Calculated properties

missing Ga atom near the Al2O3/Ga-terminated GaAs(001) interface, 9.0 Å into the GaAs from interface 2, the lower cation-terminated (001) face of GaAs against Al2O3, at a site bonded to 4 As
functional: HISS
remark: one site in one model; shallow levels aren't counted; the defect moves or rebonds away from this site
stable charge with the Fermi level at the VBM of GaAs: 1 e
stable charge with the Fermi level at the CBM of GaAs: -3 e